First-principles data

At the r²SCAN level, Sn$_2$CdZnO$_6$ (R3, No. 146) shows an average electron effective mass of 0.20 m₀.
At the WC level, ZnBe$_2$SSe$_2$ (Cmc2$_1$, No. 36) (remark: doubtful: it includes the strain energy of another functional's geometry) shows an E$_f$ of -0.8 eV atom⁻¹.